4H-SiC (0001)/VSi$_2$ interface by r²SCAN with HSE06 band edges (remark: this method failed its lab check) -> n-type Schottky barrier height 1.40 eV, p-type Schottky barrier height 1.73 eV
ZnCr$_2$O$_4$ (111) [Fd$\bar{3}$m] contacted by Ti$_2$AlC (0001) [P6$_3$/mmc] by r²SCAN+rVV10 with HSE06 band edges (remark: this method failed a lab check: a barrier's change between two metals on one substrate) -> n-type Schottky barrier height 1.54 eV, p-type Schottky barrier height 2.71 eV
a-Zr$_{0.6}$Ta$_{0.4}$O$_{2.2}$/GaP stack by r²SCAN with hybrid band edges (remark: a learned potential made the glass; this method failed its lab check) -> CBO (Zr$_{0.6}$Ta$_{0.4}$O$_{2.2}$ relative to GaP) 0.908 eV, VBO (GaP relative to Zr$_{0.6}$Ta$_{0.4}$O$_{2.2}$) 2.342 eV
Au (111)/rhombohedral perovskite-structured LaAlO$_3$ (11$\bar{2}$0) stack by r²SCAN+rVV10 with HSE06 band edges -> n-type Schottky barrier height 2.12 eV
Si (110)/α-FeSi$_2$ interface, with B segregation by r²SCAN with HSE06 band edges (remark: this method failed its lab check) -> n-type Schottky barrier height 0.90 eV, p-type Schottky barrier height 0.22 eV
a-Sr$_{0.7}$Al$_{0.3}$O$_{1.15}$/GaN stack by r²SCAN with hybrid band edges (remark: a learned potential made the glass; this method failed a lab check: barrier for electrons) -> CBO (Sr$_{0.7}$Al$_{0.3}$O$_{1.15}$ relative to GaN) 1.502 eV
Si(110)/NiSi$_2$(110) heterointerface with Sn atoms occupying Si sites, at a coverage of 1.59 × 10¹⁴ atoms cm⁻² by r2SCAN (remark: an idealized interface; this method failed its lab check) -> electron Schottky barrier height 0.28 eV, hole barrier height 0.50 eV
MgSiAs$_2$ (110) [I$\bar{4}$2d] contacted by ZrGe (110) [Pnma] by r²SCAN+rVV10 with HSE06 band edges (remark: this method failed a lab check: a barrier's change between two metals on one substrate) -> n-type Schottky barrier height 0.95 eV, p-type Schottky barrier height 0.80 eV
InAlP$_2$ (110)/Zr$_5$Si$_3$ interface by r²SCAN with HSE06 band edges (remark: this method failed a lab check: a barrier's change between two contacts on one III–V crystal; this method failed a lab check: a barrier's change between two nitrides or other such compounds on Si or Ge) -> n-type Schottky barrier height 0.92 eV, p-type Schottky barrier height 1.32 eV
TaNi3 on Ga2AsP(001) by r²SCAN with HSE06 band edges (remark: this method failed its lab check) -> n-type Schottky barrier height 1.04 eV, p-type Schottky barrier height 0.77 eV
BP (110)/V$_3$Pd interface by r²SCAN with HSE06 band edges (remark: this method failed its lab check) -> n-type Schottky barrier height 1.20 eV, p-type Schottky barrier height 0.75 eV
GaSe (0001) [P6$_3$/mmc] contacted by Hf$_3$Ge$_2$ (110) [P4/mbm] by r²SCAN+rVV10 with HSE06 band edges (remark: this method failed a lab check: a barrier's change between two metals on one substrate) -> n-type Schottky barrier height 1.37 eV, p-type Schottky barrier height 0.42 eV